| compound | method | remark | result |
|---|---|---|---|
| interface of Al₀.₁₈₇₅Ga₀.₈₁₂₅N with In₀.₃₇₅Al₀.₆₂₅N on In₀.₁₈₇₅Ga₀.₈₁₂₅N(0001) | HSE06 with spin–orbit coupling | this method failed a lab check: barrier for holes | hole barrier from the first layer into the second 0.0218 eV |
| interface of Ge with Al₀.₈₁₂₅Ga₀.₁₈₇₅As₀.₄₃₇₅P₀.₅₆₂₅ on Ge(110) | HSE06 with spin–orbit coupling | - | hole barrier from the first layer into the second 1.30 eV; calculated first layer's gap 0.716 eV; calculated second layer's gap 1.99 eV |
| β-In0.5Ga1.5O3/β-In0.25Ga1.75O3 on β-In0.25Ga1.75O3(001) | a dielectric-dependent hybrid with spin–orbit coupling | this method failed a lab check: barrier for holes | hole barrier from the first layer into the second 0.0532 eV |
| interface of Sr₀.₅Ca₀.₅TiO₃ with Ba₀.₅Pb₀.₅Zr₀.₂₅Ti₀.₇₅O₃ on GdScO₃(001) | a dielectric-dependent hybrid with spin–orbit coupling | - | hole barrier from the first layer into the second -0.635 eV; calculated first layer's gap 3.61 eV; calculated second layer's gap 2.67 eV |
| interface of In₀.₀₆₂₅Al₀.₁₈₇₅Ga₀.₇₅N with GaN on GaN(101̄0) | HSE06 with spin–orbit coupling | this method failed a lab check: barrier for holes | hole barrier from the first layer into the second -0.0660 eV |
| interface of Sr₀.₅Ca₀.₅SnO₃ with K₀.₅Ag₀.₅TaO₃ on Sr₀.₅Ca₀.₅SnO₃(001) | a dielectric-dependent hybrid with spin–orbit coupling | - | hole barrier from the first layer into the second -0.859 eV; calculated first layer's gap 4.62 eV; calculated second layer's gap 3.57 eV |
| interface of AgTaO₃ with PbHf₀.₂₅Ge₀.₇₅O₃ on PbHf₀.₂₅Ge₀.₇₅O₃(001) | a dielectric-dependent hybrid with spin–orbit coupling | - | hole barrier from the first layer into the second -0.138 eV; calculated first layer's gap 3.29 eV; calculated second layer's gap 3.11 eV |
| interface of β-In₀.₂₅Ga₁.₇₅O₃ with β-Al₀.₇₅In₀.₅Ga₀.₇₅O₃ on β-Al₀.₂₅In₀.₂₅Ga₁.₅O₃(010) | a dielectric-dependent hybrid with spin–orbit coupling | this method failed a lab check: barrier for holes | hole barrier from the first layer into the second -0.0530 eV |
| interface of β-Al₀.₂₅Ga₁.₇₅O₃ with β-Al₀.₅In₀.₂₅Ga₁.₂₅O₃ on β-Al₀.₅In₀.₂₅Ga₁.₂₅O₃(001) | a dielectric-dependent hybrid with spin–orbit coupling | this method failed a lab check: barrier for holes | hole barrier from the first layer into the second -0.0635 eV |
| interface of PbZr₀.₅Sn₀.₅O₃ with PbSnO₃ on KTaO₃(001) | a dielectric-dependent hybrid with spin–orbit coupling | - | hole barrier from the first layer into the second 0.178 eV; calculated first layer's gap 3.10 eV; calculated second layer's gap 3.18 eV |
| interface of K₀.₅Ag₀.₅Ta₀.₅Nb₀.₅O₃ with K₀.₅Ag₀.₅NbO₃ on K₀.₅Ag₀.₅Ta₀.₅Nb₀.₅O₃(001) | a dielectric-dependent hybrid with spin–orbit coupling | - | hole barrier from the first layer into the second -0.0794 eV; calculated first layer's gap 3.11 eV; calculated second layer's gap 2.74 eV |
| interface of β-Al₀.₅Ga₁.₅O₃ with β-Al₁.₅In₀.₅O₃ on β-Ga₂O₃(2̄01) | a dielectric-dependent hybrid with spin–orbit coupling | this method failed a lab check: barrier for holes | hole barrier from the first layer into the second 0.0662 eV |
| interface of K₀.₅Na₀.₅TaO₃ with KTaO₃ on LaScO₃(001) | a dielectric-dependent hybrid with spin–orbit coupling | - | hole barrier from the first layer into the second 0.0184 eV; calculated first layer's gap 3.73 eV; calculated second layer's gap 3.65 eV |
| interface of In₀.₁₈₇₅Al₀.₈₁₂₅N with Al₀.₀₆₂₅Ga₀.₉₃₇₅N on GaN(0001) | HSE06 with spin–orbit coupling | this method failed a lab check: barrier for holes | hole barrier from the first layer into the second -0.0883 eV |
| Al0.25Ga0.75N/Al0.0625Ga0.9375N on GaN(10−10) | HSE06 with spin–orbit coupling | this method failed a lab check: barrier for holes | hole barrier from the first layer into the second -0.118 eV |
| Ge/In0.4375Al0.5625P on GaAs(110) | HSE06 with spin–orbit coupling | - | hole barrier from the first layer into the second 1.38 eV; calculated first layer's gap 0.711 eV |
| interface of Sr₀.₅Ca₀.₅SnO₃ with LaAl₀.₇₅Y₀.₂₅O₃ on SrTiO₃(001) | a dielectric-dependent hybrid with spin–orbit coupling | - | hole barrier from the first layer into the second -0.687 eV; calculated first layer's gap 5.00 eV; calculated second layer's gap 6.40 eV |
| interface of SrHf₀.₅Sn₀.₅O₃ with SrHf₀.₇₅Sn₀.₂₅O₃ on BaHf₀.₇₅Sn₀.₂₅O₃(001) | a dielectric-dependent hybrid with spin–orbit coupling | - | hole barrier from the first layer into the second -0.0258 eV; calculated first layer's gap 6.32 eV; calculated second layer's gap 6.30 eV |
| interface of BaZrO₃ with BaZr₀.₇₅Sn₀.₂₅O₃ on BaZr₀.₅Sn₀.₅O₃(001) | a dielectric-dependent hybrid with spin–orbit coupling | - | hole barrier from the first layer into the second 0.0111 eV; calculated first layer's gap 5.24 eV; calculated second layer's gap 5.50 eV |
| interface of β-In₀.₂₅Ga₁.₇₅O₃ with β-Al₀.₇₅In₀.₅Ga₀.₇₅O₃ on β-Ga₂O₃(2̄01) | a dielectric-dependent hybrid with spin–orbit coupling | this method failed a lab check: barrier for holes | hole barrier from the first layer into the second -0.149 eV |
| interface of Al₀.₄₃₇₅Ga₀.₅₆₂₅As with Ge on Al₀.₃₁₂₅Ga₀.₆₈₇₅As(110) | HSE06 with spin–orbit coupling | - | hole barrier from the first layer into the second -0.881 eV; calculated first layer's gap 1.91 eV; calculated second layer's gap 0.700 eV |
| interface of In₀.₂₅Ga₀.₇₅P with MgS₀.₆₈₇₅Se₀.₃₁₂₅ on GaAs(110) | HSE06 with spin–orbit coupling | - | hole barrier from the first layer into the second 1.76 eV; calculated first layer's gap 1.90 eV; calculated second layer's gap 3.99 eV |
| K0.5Na0.5Ta0.5Nb0.5O3/Y0.5Bi0.5ScO3 on SrTiO3(001) | a dielectric-dependent hybrid with spin–orbit coupling | - | hole barrier from the first layer into the second -1.09 eV; calculated first layer's gap 3.52 eV; calculated second layer's gap 4.16 eV |
| β-AlIn0.5Ga0.5O3/β-Al0.5In0.5GaO3 on β-Ga2O3(001) | a dielectric-dependent hybrid with spin–orbit coupling | this method failed a lab check: barrier for holes | hole barrier from the first layer into the second -0.156 eV |
| interface of β-AlGaO₃ with β-Al₀.₅Ga₁.₅O₃ on β-AlGaO₃(010) | a dielectric-dependent hybrid with spin–orbit coupling | this method failed a lab check: barrier for holes | hole barrier from the first layer into the second -0.0874 eV |
| interface of AlN with Al₀.₇₅Ga₀.₂₅N on AlN(0001) | HSE06 with spin–orbit coupling | this method failed a lab check: barrier for holes | hole barrier from the first layer into the second -0.127 eV |
| interface of La₀.₅Bi₀.₅LuO₃ with LaLuO₃ on La₀.₅Bi₀.₅LuO₃(001) | a dielectric-dependent hybrid with spin–orbit coupling | - | hole barrier from the first layer into the second 0.363 eV; calculated first layer's gap 3.99 eV; calculated second layer's gap 6.58 eV |
| interface of InAs with Cd₀.₅Mg₀.₅Se on InAs(110) | HSE06 with spin–orbit coupling | - | hole barrier from the first layer into the second 1.26 eV; calculated first layer's gap 0.300 eV; calculated second layer's gap 2.27 eV |
| interface of β-AlGaO₃ with β-Al₀.₇₅In₀.₂₅GaO₃ on β-AlGaO₃(010) | a dielectric-dependent hybrid with spin–orbit coupling | this method failed a lab check: barrier for holes | hole barrier from the first layer into the second -0.0868 eV |
| interface of GaN with In₀.₀₆₂₅Al₀.₂₅Ga₀.₆₈₇₅N on GaN(101̄0) | HSE06 with spin–orbit coupling | this method failed a lab check: barrier for holes | hole barrier from the first layer into the second 0.140 eV |
| interface of InP₀.₆₈₇₅Sb₀.₃₁₂₅ with GaSb on AlAs₀.₁₂₅Sb₀.₈₇₅(001) | HSE06 with spin–orbit coupling | - | hole barrier from the first layer into the second -0.427 eV; calculated second layer's gap 0.598 eV |
| interface of Mg₀.₂₅Zn₀.₇₅O with Mg₀.₀₆₂₅Cd₀.₀₆₂₅Zn₀.₈₇₅O on GaN(0001) | HSE06 with spin–orbit coupling | this method failed a lab check: barrier for holes | hole barrier from the first layer into the second -0.163 eV |